compound  space group  theory  result  expt.
FeO  P2$_{1}$/c, #14  r2SCAN+U  G 29 GPa; Young's modulus 80 GPa  FeO (cubic, Fm-3m): shear modulus 46.8 GPa (single crystal, isotropic average from single-crystal constants, nonstoichiometric wüstite, zero-pressure value of linear fit, GHz ultrasonic interferometry)
Nb$_{7}$Fe$_{6}$B$_{8}$  P6/m, #175  r2SCAN meta-GGA  G 175 GPa; Young's modulus 419 GPa  -
LiMgCr$_{6}$GaC$_{3}$  P312, #149  r2SCAN meta-GGA  G 63 GPa; Young's modulus 157 GPa  -
Y$_{2}$Rh$_{2}$IrAuHg$_{2}$  Pmmm, #47  r2SCAN+rVV10  G 51 GPa  -
TaReB$_{4}$  Pmma, #51  r2SCAN meta-GGA  G 251 GPa; Young's modulus 592 GPa  -
KFe$_{2}$Ge$_{4}$O$_{11}$(OH)  C2/m, #12  r2SCAN+U  G 60 GPa; Young's modulus 154 GPa  -
W$_{4}$Tc  I4/m, #87  r2SCAN meta-GGA  G 153 GPa; Young's modulus 396 GPa  -
Na$_{2}$Be$_{2}$Ni$_{7}$ScAl$_{12}$O$_{36}$  P1, #1  r2SCAN meta-GGA  G 120 GPa; Young's modulus 301 GPa  -